According to optB88-vdW, TiIr2 (Cmmm) has a density of electronic states g(E) within roughly 0.2 eV on either side of the Fermi level of 0.642 states/eV per atom. At the rMS-RPBEl level, AlCoF₆ (R3̄, #148) shows a total magnetic moment per atom of 0.50 Bohr magnetons per atom. According to HSE06, BiLi$_{3}$O$_{4}$ (I$\bar{4}$3m, cubic) has a bulk modulus B of 91 GPa. At the r2SCAN level, O$_{3}$SrTa (I4/mcm, tetragonal) (+0.5% uniaxial strain along [110]) shows an a-axis lattice constant of 5.711 Å, a cell parameter along the c axis of 8.080 Å, a calculated density of 7.979 g/cm³, a mean nearest-neighbour (NN) spacing of 2.168 Å, a shortest center-to-vertex distance in the O coordination polyhedron of 2.019 Å and a longest O–neighbour distance in the first coordination sphere of 2.030 Å. According to PBEsol, Cu$_{5}$NiRu$_{2}$ (Pmmm, orthorhombic) has an average volume per atom of 11.9 Å^3/atom. At the PBEsol level, Co$_{2}$FeSi (Fm$\bar{3}$m, cubic) shows an orbital part of the moment on the most strongly magnetic element of 0.067 μ_B. According to PBEsol, ordered Mg$_{0.25}$Cd$_{0.25}$Hg$_{0.5}$Se (P$\bar{1}$, triclinic) has a directionally averaged hole effective mass (harmonic mean) of 0.608 m_0. At the LDA level, HfCrIr2 (P2/m) shows a density of electronic states g(E) within roughly 0.2 eV on either side of the Fermi level of 0.796 states/eV per atom. According to WC, CoCu (C2, monoclinic) has a density of electronic states g(E) within roughly 0.2 eV on either side of the Fermi level of 0.879 states/eV per atom, a spin polarization around the Fermi energy of -61.34 % and a max. atomic spin moment m$_{s}$ of 1.659 μ_B. At the BEEF-vdW level, TaTi (P4/nmm, tetragonal) shows an average volume per atom of 17.8 Å^3/atom. According to PBEsol, Ti6CrSb2 (Amm2) (-2% uniaxial strain along [001]) has a longest Sb–neighbour distance in the first coordination sphere of 2.829 Å and an average transverse strain of 0.819 %. According to r2SCAN+SOC, ordered ScSb$_{0.5}$As$_{0.25}$P$_{0.25}$ (P$\bar{3}$m1, trigonal) has an average volume per atom of 22.5 Å^3/atom.